First-principles data

brownmillerite-type dicalcium aluminate, at 8 GPa by DFT-PBEsol => electron effective mass m* 0.48 m_0
AsO (arsenic monoxide) (C2/c), at 3 GPa by r²SCAN+D3(BJ) => lattice parameter along the a axis 8.636 angstrom, unit-cell edge length b 8.645 angstrom, unit-cell parameter c 6.809 angstrom, mass density 4.861 g/cm³, mean nearest-neighbor separation 1.805 angstrom, average O-site bond length (2 nearest neighbors) 1.812 angstrom
BiCdAsO$_{5}$ (P$\bar{1}$), +3% biaxial strain in the (001) plane by hybrid DFT (HSE06) => computed electronic band gap 4.43 eV
SnHfReS6 (P3m1) by r²SCAN+rVV10 => atomic volume 21.7 A^3/atom
C6H4F8N2O6 (P-1) by GW (G0W0@HSE06) => computed direct gap E$_{g}$,dir 9.706 eV
Al$_{3}$B$_{2}$Sb$_{5}$ (I$\bar{4}$m2), -4.5% biaxial strain in the (001) plane, other dimensions held by hybrid DFT (HSE06) => computed electronic band gap 0.68 eV
RbAg3I6 (Cmmm) by PET-OMAD-S (machine-learned potential) => atomic volume 35.7 A^3/atom
SnIn$_{6}$Ag (P4/mmm) by MACE-MPA-0 (machine-learned potential) => Voigt–Reuss–Hill shear modulus 5.78 GPa, VRH Young's modulus 16.54 GPa, elastic constant C$_{11}$ 43.85 GPa, elastic constant C$_{12}$ 37.47 GPa, elastic constant C$_{13}$ 37.05 GPa, elastic constant C$_{33}$ 44.34 GPa
C$_{8}$H$_{4}$N$_{2}$Se$_{2}$ (P2$_{1}$/c) by rVV10 => bulk modulus B 15 GPa
MoHfSi$_{2}$C$_{4}$ (P3m1) by MACE-MPA-0 (machine-learned potential) (remark: doubtful: it relaxed to a cell whose proportions differ from the given one's by over 8%) => ΔH$_{f}$ 0.10 eV per atom
PbZrO$_{3}$ (lead zirconate) (Amm2), +1.5% shear strain between [100] and [010] by hybrid DFT (HSE06) => mean nearest-neighbor separation 2.090 angstrom, shortest bond length from Pb to its first coordination sphere 2.331 angstrom, longest center-to-vertex distance in the Pb coordination polyhedron 2.654 angstrom
Ni$_{6}$PdCo$_{2}$ (C2/m) by DFT-PBEsol => ΔH$_{f}$ 0.02 eV per atom
ReKF$_{6}$ (Fm$\bar{3}$m), +2% uniaxial strain along [110] by DFT-PBEsol => mass density 3.071 g/cm³, mean nearest-neighbor separation 1.981 angstrom, shortest bond length from F to its first coordination sphere 1.890 angstrom, longest center-to-vertex distance in the F coordination polyhedron 1.890 angstrom, average lateral strain -0.911 %
TiBa$_{3}$O$_{5}$ (P$\bar{4}$3m) by OFR2 (remark: doubtful) => reciprocal of the direction-averaged inverse hole effective mass 1.131 m_0
FeV$_{4}$S$_{4}$ (I4/m) by DFT-PBEsol => electronic density of states near the Fermi level (within about 0.2 eV) 0.626 states/eV per atom, near-E$_{F}$ spin polarization -2.61 %, largest atomic spin magnetic moment 1.819 μ_B
HfScN (P$\bar{6}$m2) by DFT-PBEsol => electronic density of states near the Fermi level (within about 0.2 eV) 0.376 states/eV per atom
WUB$_{4}$ (Cmmm), +1% biaxial strain in the (001) plane by hybrid DFT (HSE06) => electronic density of states near the Fermi level (within about 0.4 eV) 0.269 states/eV per atom, near-E$_{F}$ spin polarization -8.36 %
Y$_{6}$SiGe$_{5}$ (C2) by GAM => electronic density of states near the Fermi level (within about 0.4 eV) 0.504 states/eV per atom
TiVN2 (C2/m), +1.5% uniaxial strain along [001], other dimensions held by GFN1-xTB (tight binding) => strain energy per atom 1.992 meV atom⁻¹, applied uniaxial stress (σ > 0 for tension) 3.880 GPa
CaN$_{6}$ (Fddd) by DFT (LDA) (remark: doubtful) => reciprocal of the direction-averaged inverse hole effective mass 4.499 m_0
CoIr$_{2}$Mo (Ama2), +3% uniaxial strain along [100] by PBEsol+DMFT => largest screened d-shell local moment in the paramagnetic phase 0.421 μ_B, largest equal-time local magnetic moment of any d shell 1.770 μ_B, quasi-particle mass in units of the bare band mass 1.423
VNi$_{2}$PO$_{7}$ (Cm), spins up-up-down by PBEsol+U => magnetic moment 0.12 μ_B/atom
InCuAu$_{2}$ (P4/mmm) by DFT-PBEsol => ΔH$_{f}$ -0.09 eV per atom
IrZnH$_{6}$ (R$\bar{3}$) by vdW-DF-C09 (remark: doubtful: it includes the strain energy of another functional's geometry) => ΔH$_{f}$ 0.21 eV per atom